1. GeTe4Zr4 (space group C2/m, #12): r2SCAN+rVV10 plasma frequency 2.24 eV, rms Fermi velocity 3.54 ×10⁵ m/s, resistivity times mean free path 37.4 ×10⁻¹⁶ Ω m², lowest plasma frequency 1.20 eV, highest plasma frequency 3.18 eV, resistivity times mean free path along best axis 20.4 ×10⁻¹⁶ Ω m²